First-principles data

formula & space group & case & method & remark & result \\
\hline
zinc-blende aluminium antimonide & - & rhodium-for-aluminum substitution (Rh$_{Al}$) & DD-RSH-CAM & - & zero-phonon line energy E$_{ZPL}$ for capture of a hole by the defect with charge -2 1.25 eV; d$_{FC}$ (hole capture, initial charge state -2) 0.27 eV; mean energy of the phonons coupled to hole capture by a centre of charge -2 20 meV; lower bound on the Huang–Rhys factor S for hole capture in charge state -2 13.9; classical activation energy for non-radiative capture of a hole by the defect with charge -2 0.89 eV; emission peak energy for radiative hole capture in charge state -2 0.98 eV \\
zircon (ZrSiO$_{4}$) & - & interstitial ruthenium (Ru$_{i}$) & r²SCAN with HSE06 band edges & a lower state may be missing; a charge may not be stable & zero-phonon line energy E$_{ZPL}$ for capture of a hole by the defect with charge +1 3.96 eV; d$_{FC}$ (hole capture, initial charge state +1) 1.67 eV; mean energy of the phonons coupled to hole capture by a centre of charge +1 57 meV; lower bound on the Huang–Rhys factor S for hole capture in charge state +1 29.5; classical activation energy for non-radiative capture of a hole by the defect with charge +1 0.78 eV; luminescence band width at room temperature for capture of a hole by the defect with charge +1 0.81 eV \\
MgZn3Se4 & P-43m & interstitial Cr, an ordered alloy & HSE06 & a lower state may be missing; this method missed its lab check on levels & ZPL (e⁻ capture at q = +2) 1.77 eV; Franck-Condon shift d$_{FC}$ for capture of an electron by a center of charge +2 0.61 eV; PL band maximum ħω_max for radiative capture of a CBM electron in charge state +2 1.17 eV; full width at half maximum of the emission band at room temperature for electron capture at charge +2 0.43 eV \\